| compound | case | functional | mean electron mass [electron masses] |
|---|---|---|---|
| corundum (Al2O3) | -2.4% equibiaxial strain in (0001) | LAK | 0.40 |